[r2SCAN] diamond cubic Si [Fd-3m], S on a lattice site paired with an interstitial Ni atom (S_{Si}–Ni_{i}), charge state 0 (remark: such values missed their lab check; one k-point can split like atoms by about 0.3 eV; the frozen core may make Si's shifts 10 to 20% too large): initial-state Si 2p core-level shift (CLS, binding-energy scale) from pristine bulk for one atom in the shell 4.0 Å from the defect center, higher in value of the shell's 2 site classes = 0.03 eV, defect-induced change in the 2p binding energy of one silicon atom 4.1 Å from the center of the defect (initial-state model, relative to the perfect crystal) = 0.09 eV, defect-induced change in the 2p binding energy of one silicon atom 4.4 Å from the center of the defect (initial-state model, relative to the perfect crystal) = 0.02 eV, Si 2p ΔBE (initial state, defective minus perfect crystal, 2-atom average at 4.5 Å from the defect center) = -0.11 eV, Si 2p ΔBE (initial state, defective minus perfect crystal, 2-atom average at 5.5 Å from the defect center) = 0.23 eV, defect-induced change in the 2p binding energy of one silicon atom 6.2 Å from the center of the defect (initial-state model, relative to the perfect crystal) = -0.28 eV
[r2SCAN] beta-Si3N4, substitutional Mg on the Si site paired with a Si-on-N antisite (Mg_{Si}–Si_{N}), defect charge -1, at the N position coordinated by 3 silicon atoms at 1.73 Å (remark: such values missed their lab check; the frozen core may make Si's shifts 10 to 20% too large): defect-induced change in the 2p binding energy of one silicon atom 1.3 Å from the center of the defect (initial-state model, relative to the perfect crystal) = -3.76 eV, defect-induced change in the 2p binding energy of one silicon atom 2.7 Å from the center of the defect (initial-state model, relative to the perfect crystal) = -0.65 eV, initial-state Si 2p core-level shift (ΔBE) from the pristine host for one atom in the shell 3.1 Å from the defect center, 4th of the shell's 4 site classes in descending order of value = -1.31 eV, initial-state Si 2p core-level binding energy shift relative to pristine bulk for an atom 3.1 Å from the defect center (3rd highest value among 4 inequivalent site types at that distance) = -1.25 eV, silicon 2p initial-state chemical shift in binding energy, referenced to the perfect lattice, for the atom with the 2nd highest value among 4 distinct kinds lying 3.1 Å from the centre of the defect = -1.01 eV, silicon 2p initial-state core-level shift (CLS) in binding energy with respect to the pristine crystal, for the one atom with the highest value among 4 inequivalent types 3.1 Å from the center of the defect = -0.91 eV